We ran GGA-PBEsol on cubic MnCsCl3 and found that its calculated largest energy gap near the Fermi level is 2.459 eV and its calculated gap between the highest occupied and lowest unoccupied levels is 2.459 eV.
We ran r²SCAN on CoPd5Cu6Sn4 (Fmmm) and found that its formation energy from the elements is -0.19 eV per atom.
When AuAg3Ta8 (P1, no. 1) is calculated with r²SCAN, the density of states N(E) averaged over approximately E_F ± 0.4 eV is 0.771 states/eV per atom and the ΔE_mix vs. C2/m Ta2Au and C2/m Ta2Ag is -1.778 meV atom⁻¹.
When Cs2N3Br (P4/mbm, no. 127) is calculated with GGA-PBEsol (remark: doubtful), the m_h* (harmonic average over directions) is 3.142 m₀.